We ran r2SCAN+rVV10 on Ba2MgBiSb (Cmc21) and found that its Bi a-axis RMS displacement at 298 K is 0.101 Å, its rms displacement u$_{rms}$ of Bi along [010] at T = 298 K is 0.112 Å, its root mean square atomic displacement (Bi, ∥ c, 298 K) is 0.150 Å, its Sb a-axis RMS displacement at 298 K is 0.099 Å, its rms displacement u$_{rms}$ of Sb along [010] at T = 298 K is 0.115 Å and its root mean square atomic displacement (Sb, ∥ c, 298 K) is 0.106 Å.
When VAs$_2$O$_7$ (P2$_1$, no. 4) is calculated with r2SCAN+U, the average frequency weighted by the V partial VDOS is 312 cm^-1, the average frequency weighted by the As partial VDOS is 322 cm^-1 and the average frequency weighted by the O partial VDOS is 467 cm^-1.
We ran r2SCAN+SOC on free carriers (electrons) in PrBi$_2$O$_4$I (P4/mmm, no. 123) and found that its Seebeck coefficient (1e+18 cm⁻³ doping, 300 K) is -335 μV K⁻¹, its Seebeck coefficient (1e+19 cm⁻³ doping, 300 K) is -154 μV K⁻¹ and its Seebeck coefficient (1e+20 cm⁻³ doping, 300 K) is -44 μV K⁻¹.
We ran HSE06 hybrid DFT on In$_2$TeSe$_2$ (I4$_1$md, no. 109) and found that its ε$_∞$ is 5.76, its refractive index n is 2.40, its n$_{max}$ − n$_{min}$ is 0.069, its below-gap reflectance is 0.170 and its electronic part of the polarisability (α$_{el}$) is 24.8 Å³ per formula unit.
When Zr$_6$GaBi$_2$ (P-62m, no. 189) is calculated with PBEsol+SOC, the critical temperature T$_c$ (Coulomb pseudopotential μ* = 0.10) is 0.00 K and the critical temperature T$_c$ (Coulomb pseudopotential μ* = 0.16) is 0.00 K.
When Sr$_2$CoN$_2$ (I4/mmm, no. 139) is calculated with r2SCAN meta-GGA, the vibrational Helmholtz free energy at 50 K is 47 meV/atom, the vibrational Helmholtz free energy at 100 K is 44 meV/atom, the vibrational Helmholtz free energy at 200 K is 29 meV/atom, the vibrational Helmholtz free energy at 298 K is 5 meV/atom, the vibrational Helmholtz free energy at 600 K is -109 meV/atom and the vibrational Helmholtz free energy at 1000 K is -318 meV/atom.
We ran r2SCAN+rVV10 on Cd$_2$P$_2$Se$_6$ (R-3, no. 148) (absolute temperature 300 K) and found that its lattice thermal conductivity along the a axis is 1.7 W m⁻¹ K⁻¹, its lattice thermal conductivity κ$_l$ in the b direction is 1.7 W m⁻¹ K⁻¹ and its lattice thermal conductivity along [001] is 0.54 W m⁻¹ K⁻¹.
When p-type conduction in InNbO$_3$ (R-3, no. 148) is calculated with HSE06+SOC, the Seebeck coefficient (1e+18 cm⁻³ doping, 600 K) is 503 μV K⁻¹, the Seebeck coefficient (1e+19 cm⁻³ doping, 600 K) is 308 μV K⁻¹ and the Seebeck coefficient (1e+20 cm⁻³ doping, 600 K) is 132 μV K⁻¹.